Within r2SCAN meta-GGA, BaPdH3 in P63/mmc (remark: the crystal is unstable) is found to have an energy required to liberate one H$_{2}$ molecule of 0.06 eV per molecule.

LiPdH$_{3}$ in Pm$\bar{3}$m was studied in r2SCAN meta-GGA (remark: the crystal is unstable), where its energy required to liberate one H$_{2}$ molecule equals -0.11 eV per molecule.

Within r2SCAN meta-GGA, Cs$_{3}$Mg$_{2}$H$_{7}$ in I4/mmm (remark: the crystal is unstable) is found to have an energy required to liberate one H$_{2}$ molecule of -0.26 eV per molecule.

LiFeAlH6 in P63 (species: H2, start: crystal) was studied in DFT (PBEsol), where its energy required to liberate one H$_{2}$ molecule equals 0.31 eV per molecule and its mass of H$_{2}$ liberated in step 1 per unit mass of starting material equals 4.73 %.

Zr$_{5}$H$_{8}$ in I4/m was studied in r2SCAN meta-GGA (remark: the crystal is unstable), where its energy required to liberate one H$_{2}$ molecule equals 1.81 eV per molecule.

K$_{2}$BH$_{4}$ in P2$_{1}$/m was studied in r2SCAN meta-GGA (remark: the crystal is unstable), where its energy required to liberate one H$_{2}$ molecule equals 1.09 eV per molecule.

γ-TiH in P4$_{2}$/mmc was studied in r2SCAN meta-GGA, where its energy required to liberate one H$_{2}$ molecule equals 1.68 eV per molecule and its mass of H$_{2}$ liberated in step 1 per unit mass of starting material equals 2.06 %.

Within r2SCAN meta-GGA, Mg$_{2}$RhH$_{4}$ in Immm (remark: the crystal is unstable) is found to have an energy required to liberate one H$_{2}$ molecule of 0.44 eV per molecule.

Within r2SCAN meta-GGA, NaGaH$_{3}$ in P2$_{1}$/c (remark: the crystal is unstable) is found to have an energy required to liberate one H$_{2}$ molecule of 0.04 eV per molecule.

Na3(BH4)2 in R-3m was studied in r2SCAN meta-GGA (remark: the crystal is unstable), where its energy required to liberate one H$_{2}$ molecule equals 0.66 eV per molecule.

Within r2SCAN meta-GGA, K$_{4}$Mg$_{3}$H$_{10}$ in I4/mmm is found to have an energy required to liberate one H$_{2}$ molecule of 1.13 eV per molecule and a mass of H$_{2}$ liberated in step 1 per unit mass of starting material of 0.36 %.

Within r2SCAN meta-GGA, Na$_{2}$H(BH$_{4}$) in Cm (remark: the crystal is unstable) is found to have an energy required to liberate one H$_{2}$ molecule of 0.64 eV per molecule.

Within r2SCAN meta-GGA, KLiBeH$_{4}$ in Pnma (remark: the crystal is unstable) is found to have an energy required to liberate one H$_{2}$ molecule of 0.37 eV per molecule.